near-interface V_S–F complex for h-BN on single-layer MoS2, 1.5 Å into the monolayer MoS2 from interface 1 by HSE06+D3(BJ) (remark: one site in one model; includes a wider rearrangement of the stack; a broken-symmetry spin state; not checked against measurements) -> binding energy (positive if bound) relative to interstitial F 0.2 Å into the monolayer MoS2 (Fermi level at the CBM of monolayer MoS2) 1.2 eV